DFT results

O vacancy near the amorphous HfO₂/amorphous In₃GaZn₂O₈ interface (a-In₃GaZn₂O₈ side, 6.4 Å from interface 1, local coordination 1 Ga + 2 In + 1 Zn) was studied in r2SCAN meta-GGA (remark: one site in one model; one charge is only metastable; the glass itself may hold the carrier; a lower structure may be missing; the same calculation in HSE06 missed its lab check), where its transition level above valence band of amorphous In3GaZn2O8 (+2/0) equals 1.85 eV.
Within HISS, interstitial H atom in the vicinity of the a-Al₂O₃/a-In₃GaZn₂O₈ interface (host a-In₃GaZn₂O₈, depth from interface 1: 0.5 Å, bonded neighbors: 1 O at q = +1, 1 In and 1 Zn at q = -1) (remark: one site in one model; a metastable level in HSE06; the same calculation in HSE06 missed its lab check) is found to have a transition level above valence band of amorphous In3GaZn2O8 (0/-1) of 1.92 eV.